crystal & symmetry & theory & remark & result \\
\hline
Cr1 Ga1 O3 & #161 & PBE & - & volume 10.0 Å³ per atom \\
Cs6SbAs & R-3m & r2SCAN+rVV10 & - & energy of formation -0.51 eV per atom \\
Cr1 O4 Rh2 & #141 & r2SCAN+U & - & net moment 0.00 μB per atom \\
CrTiF6 & P4/mmm & r2SCAN+U & - & volume 14.6 Å³ per atom \\
C2 Na1 O6 Sc1 & #148 & the RPA on formation and cohesion (on PBEsol's orbitals) & - & formation energy by the RPA -2.21 eV per atom; cohesive energy by the RPA 5.51 eV per atom \\
Eu2 La1 P2 & #164 & r2SCAN & - & net moment 3.00 μB per atom \\
Ni1 O6 Pr1 Te1 & #5 & r2SCAN & 4f moments left out & net moment 0.00 μB per atom \\
Cs2 P1 Rb4 Sb1 & #166 & r2SCAN+rVV10 & - & volume 39.4 Å³ per atom \\
Co1 Cu1 Lu1 O5 Sr1 & #99 & r2SCAN+rVV10 & - & energy of formation -2.33 eV per atom \\
Ga1 H1 Pb1 Sr1 & #156 & HSE06 & - & volume 22.9 Å³ per atom \\
CrV4N5 & Amm2 & PBE & - & density 6.38 g/cm³; energy above competing phases -1 meV/atom; cohesive energy 6.25 eV/atom; states at Fermi level 0.31 per eV per atom \\
rhenium nitride tetrachloride & #79 & HSE06 & - & theoretical band gap 1.90 eV \\